Computed values

r2SCAN+rVV10 run on a free-standing (101) film of 8 cation layers cut from non-polar orthorhombic (Pbcn) Hf0.5Zr0.5O2, indexed on a 4.9 × 5.7 × 5.2 Å cell, Hf and Zr in alternate planes, with 3 H2O taken up on each face per 41 Å² cell (remark: this method missed its lab check; the bare film is only metastable) finished: integral adsorption energy per H2O, starting from the uncovered film (negative for exothermic uptake) = -1.558 eV
LDA on r2SCAN+rVV10 geometries run on unsupported (100) nanosheet comprising 6 cationic layers of antipolar Pbca-HfO2, indexed on a 10.0 × 5.2 × 5.0 Å cell, with 2 H2O taken up on each face per 26 Å² cell (remark: the same calculation in r2SCAN+rVV10 missed its lab check; the bare film is only metastable) finished: integral adsorption energy per H2O, starting from the uncovered film (negative for exothermic uptake) = -2.149 eV
one-shot HSE06 on r2SCAN+rVV10 orbitals and geometries run on freestanding (101)-oriented ZrO2 thin film 4 cation layers thick, cut from the ferroelectric orthorhombic Pca2_1 phase, polar axis c, with 3 H2O taken up on each face and 1 × (H⁺ taken off on the positive face and H⁺ added on the negative face) per 37 Å² cell (remark: not checked against measurements; the bare film is only metastable) finished: total adsorption energy E_ads of H2O per cell, referenced to the clean film (negative = exothermic) = -7.661 eV